Calculated properties

Crystal & Space group & Case & measured & Theory & Remark & net magnetic moment μ [Bohr magnetons per atom] \\
\hline
CsCl-type VFe & - & - & saturation moment per atom = 0.49 μB (CuZn type, 0 K, ordered state) & r2SCAN meta-GGA & doubtful & 0.41 \\
monoclinic TiV2NbO8 & Pm & - & - & HSE06 hybrid DFT & - & 0.25 \\
α-Fe & - & - & saturation moment per atom = 2.216 μB (near 0 K) & GGA-PBEsol & - & 2.21 \\
rhombohedral Cr3PO7 & R3m & - & - & GGA-PBE & - & 0.82 \\
Mn3PtCo2Sb3 & P3m1 & - & - & GGA-PBE & - & 1.12 \\
orthorhombic FePtNi6 & Pmm2 & - & - & TPSS & - & 0.89 \\
TaMo3S5Se3 & P3m1 & - & - & rev-vdW-DF2 & doubtful & 0.02 \\
orthorhombic Li2Ag2VO4 & Amm2 & - & - & PBE+U & - & 0.00 \\
CuGaF4 & Cmmm & on the lattice of CuInF4 & - & PW91 & - & 0.02 \\
triclinic Na4CuPdF8 & P-1 & (001) plane strained biaxially by +2.4%, remaining dimensions unchanged & - & r2SCAN+D3(BJ)-ATM & - & 0.07 \\
monoclinic Zr3VS8 & P2/m & - & - & LDA (VWN) & - & 0.08 \\
CrAsCl & P3m1 & - & - & DFT-LDA & not the ground state & 0.97 \\
VTiSi & F-43m & - & - & r2SCAN meta-GGA & - & 1.42 \\
tetragonal SnNiPF & P4/mmm & - & - & GGA-PBEsol & - & 0.20 \\
Fe2Co2PdNi3 & Pmm2 & - & - & GGA-PBE & - & 1.39 \\
cubic Sr3Co4Si4 & I-43m & - & - & GGA-PBE & - & 0.00 \\
B2 CoSi & - & +2.4% equibiaxial strain in (111) & - & GGA-PBE & - & 0.31 \\
Co & Fm-3m & - & saturation moment per atom = 1.7 μB (close-packed cubic) & DFT-LDA & - & 1.60 \\
monoclinic Co4B3 & C2/c & [010] axis strained uniaxially by +1.5% & - & GGA-PBEsol & - & 0.12 \\
TmSb & Fm-3m & - & - & r2SCAN+D4 & - & 0.85 \\
trigonal SrMn2As2 & P-3m1 & +1.6% equibiaxial strain in (0001) & - & GGA-PBE & - & 0.00 \\
cubic ZnCNi3 & Pm-3m & at the lattice parameters of MgCNi3 & - & DFT-LDA & - & 0.00 \\
MnPTe3 & - & two-dimensional crystal, under an in-plane biaxial strain of -3% & - & DFT-LDA & - & 0.31 \\
triclinic BaCoP2O7 & P-1 & - & - & PBE+U & - & 0.27 \\
monoclinic Ti4CrC5 & C2/m & - & - & GGA-PBE & - & 0.00 \\
juangodoyite (Na2CuC2O6) & - & - & - & GGA-PBEsol & - & 0.09 \\
tetragonal Na2Mn2PAs & P4mm & alternating spin-up and spin-down (110) planes & - & revPBE & - & 0.00 \\
LuRhCo & Imma & +3% biaxial strain in the (001) plane & - & RPBE & - & 0.46 \\
monoclinic Sr3MnO4F & Cc & - & - & PBE+U & - & 0.44 \\
monoclinic Ti3VO8 & Cm & -3% equibiaxial strain in (001) & - & DFT-LDA & - & 0.08 \\
double perovskite Ba2MnMoO6 & - & - & - & MS2 & - & 0.10 \\
tetragonal MoCuCo2 & P4/mmm & at the lattice parameters of TaCuCo2 & - & GGA-PBEsol & - & 0.00 \\